Computed values

a C vacancy near the interface of SiO2 on 4H-SiC(11-20) (in 4H-SiC, d = 5.3 Å from interface 2, site CN = 4 (Si)) was studied in HSE06 (remark: one site in one model; a metastable level; this method missed its lab check), where its vertical (0 → -1) level relative to the valence band maximum of 4H-SiC equals 3.34 eV, its structural relaxation energy after vertical charging, q = 0 to q = -1 equals 0.53 eV, its vertical (-1 → 0) level relative to the valence band maximum of 4H-SiC equals 2.22 eV, its structural relaxation energy after vertical charging, q = -1 to q = 0 equals 0.60 eV and its ΔQ (0/-1) equals 2.2 amu^½ Å.